crystal; space group; system; method; lowest static frequency in the superlattice at 300 K by SCPH in a learned potential [cm⁻¹]; static frequency of the softest mode that doubles the cell at 300 K by SCPH in a learned potential [cm⁻¹]; anharmonicity σ, with zero-point motion, at 300 K by SCPH in a learned potential; vibrational free energy at 300 K by SCPH in a learned potential [meV per atom]; temperature from which it is stable by SCPH in a learned potential [K]; anharmonicity σ, without zero-point motion, at 300 K by SCPH in a learned potential
MgSn4Te5; I4/m; temperature: 300; PET-OMAD, anharmonic (SCPH), on a structure that the potential relaxed and DFT didn't; 21; 27; 0.33; -71.9; 0.0; 0.32